Simulation summary

| crystal | case | theory | remark | core-level N 1s binding-energy shift (relative to N bonded to 2 H and C in gaseous APTES) [eV] |
|---|---|---|---|---|
| α-cristobalite SiO2(101) surface with 4.9 single silanol groups per nm² | N atom (in a molecule with no bond to the surface; bonded to 2 H and C; accepting an H bond from O, donating an H bond to O) of intact adsorbed (3-aminopropyl)triethoxysilane, coverage 0.61 × 10¹⁴ cm⁻² | PBEsol ΔSCF on r2SCAN+rVV10 geometries | not checked against measurements | 0.41 |